Task: estimate the SCAN+rVV10 result for the (10-11) facet of PtRu6 [No. 166] (9.3 Å slab) (remark: doubtful: it includes the strain energy of another functional's geometry).
Answer: surface energy 3.3 J m⁻²

Q: What does DFT-LDA give for the (110) facet of PbCO2Cl [No. 12] (16.6 Å slab) (remark: doubtful: it includes the strain energy of another functional's geometry)?
A: The surface energy is 0.3 J m⁻².

Q: What does DFT (PBEsol) give for the (11-20) facet of SnZnBa [No. 194] (4.6 Å slab)?
A: The surface energy is 0.7 J m⁻².

Q: What does DFT (PBEsol) give for the (100) surface of CaRh2Al2 [P4/nmm] (6.4 Å film)?
A: The surface energy is 1.6 J m⁻².

Q: What does r2SCAN meta-GGA give for the (010) facet of Cu2GeS3 [No. 43] (16.7 Å slab)?
A: The surface energy is 0.5 J m⁻².

Task: estimate the SevenNet-l3i5 (machine-learned potential) result for the (110) surface of ScCoPdAl [F-43m] (6.5 Å film).
Answer: surface energy 1.3 J m⁻²

Task: estimate the CHGNet 0.3.0 (machine-learned potential) result for the (100) facet of Cu2UGe2 [No. 139] (4.0 Å slab).
Answer: surface energy 1.0 J m⁻²

Task: estimate the PET-MAD-S 1.6 (machine-learned potential) result for the (11-20) facet of BeRb4P2 [No. 166] (11.5 Å slab).
Answer: surface energy 0.3 J m⁻²

Q: What does MACE-MPA-0 (machine-learned potential) give for the (111) facet of In2Y6C [No. 225] (11.2 Å slab)?
A: The surface energy is 1.0 J m⁻².

Task: estimate the HSE06 hybrid DFT result for the (100) facet of Ni2PtFe [No. 119] (3.6 Å slab) (remark: doubtful: it includes the strain energy of another functional's geometry).
Answer: surface energy 2.0 J m⁻²

Q: What does MACE-MPA-0 (machine-learned potential) give for the (010) facet of GaAu5Sc6 [No. 65] (21.4 Å slab)?
A: The surface energy is 1.0 J m⁻².

Q: What does PET-MAD-S 1.6 (machine-learned potential) give for the (100) facet of WFr2OCl5 [No. 107] (7.1 Å slab)?
A: The surface energy is 0.2 J m⁻².

Task: estimate the PET-MAD-S 1.6 (machine-learned potential) result for the (110) surface of YLuS3 [Cmcm] (10.7 Å film).
Answer: surface energy 1.1 J m⁻²

Task: estimate the MACE-MPA-0 (machine-learned potential) result for the (11-20) facet of Sn2In6Mg [No. 164] (5.2 Å slab).
Answer: surface energy 0.3 J m⁻²

Q: What does HISS give for the (110) facet of Mo3V [No. 225] (6.5 Å slab) (remark: doubtful: it includes the strain energy of another functional's geometry)?
A: The surface energy is 3.6 J m⁻².

Q: What does r2SCAN meta-GGA give for the (110) facet of W3Ta5 [No. 123] (4.6 Å slab)?
A: The surface energy is 2.9 J m⁻².

Task: estimate the HSE06 hybrid DFT result for the (0001) facet of TmH3 [No. 194] (12.8 Å slab) (remark: doubtful: it includes the strain energy of another functional's geometry).
Answer: surface energy 0.6 J m⁻²

Q: What does HISS give for the (100) facet of GaNiPdMn [No. 119] (9.5 Å slab) (remark: doubtful: it includes the strain energy of another functional's geometry)?
A: The surface energy is 1.5 J m⁻².

Q: What does WC give for the (10-10) facet of Ru3Sc3Ge2Si [No. 189] (12.0 Å slab) (remark: doubtful: it includes the strain energy of another functional's geometry)?
A: The surface energy is 2.2 J m⁻².

Q: What does r²SCAN+SOC give for the (100) facet of Sc5SbSe5 [No. 12] (17.3 Å slab) (remark: doubtful: it includes the strain energy of another functional's geometry)?
A: The surface energy is 1.3 J m⁻².

Q: What does DFT (PBEsol) give for the (111) surface of Rb2ReI6 [Fm-3m] (19.4 Å film) (remark: not the ground state)?
A: The surface energy is 0.1 J m⁻².

Task: estimate the HSE06 hybrid DFT result for the (010) facet of OsLi3O4 [No. 12] (5.8 Å slab) (remark: not the ground state; doubtful: it includes the strain energy of another functional's geometry).
Answer: surface energy 1.0 J m⁻²

Q: What does DFT (PBEsol) give for the (001) facet of Ba2GeO4 [No. 139] (19.4 Å slab)?
A: The surface energy is 0.4 J m⁻².

Q: What does rev-vdW-DF2 give for the (110) facet of Rh4Sc [No. 87] (8.6 Å slab) (remark: doubtful: it includes the strain energy of another functional's geometry)?
A: The surface energy is 2.8 J m⁻².

Task: estimate the DFT-LDA result for the (010) surface of ZrO2 [C2/m] (7.4 Å film) (remark: doubtful: it includes the strain energy of another functional's geometry).
Answer: surface energy 1.6 J m⁻²
Experiment gives ZrO2 (monoclinic, P21/c) a mean surface energy of 1.9 J/m² (surface enthalpy, derived from experimental data).

Q: What does MS-B86bl give for the (11-20) facet of InAuPd [No. 166] (8.8 Å slab) (remark: doubtful: it includes the strain energy of another functional's geometry)?
A: The surface energy is 0.7 J m⁻².

Q: What does r2SCAN meta-GGA give for the (10-10) facet of Ni4Sc3Y [No. 166] (3.8 Å slab)?
A: The surface energy is 1.5 J m⁻².

Task: estimate the DFT (PBEsol) result for the (0001) facet of AlZn3V3 [No. 176] (8.7 Å slab).
Answer: surface energy 1.8 J m⁻²

Task: estimate the r2SCAN meta-GGA result for the (100) facet of Cu2NiTi [No. 129] (9.2 Å slab).
Answer: surface energy 2.3 J m⁻²

Task: estimate the DFT (PBEsol) result for the (100) facet of NbTa4Ge3 [No. 140] (10.1 Å slab).
Answer: surface energy 2.7 J m⁻²

Q: What does PBEsol+D3(BJ) give for the (010) facet of Ag2Se [No. 62] (7.2 Å slab) (remark: doubtful: it includes the strain energy of another functional's geometry)?
A: The surface energy is 1.0 J m⁻².

Task: estimate the AM05 result for the (001) facet of Zn3Ni4Mn2 [No. 12] (14.7 Å slab) (remark: doubtful: it includes the strain energy of another functional's geometry).
Answer: surface energy 2.3 J m⁻²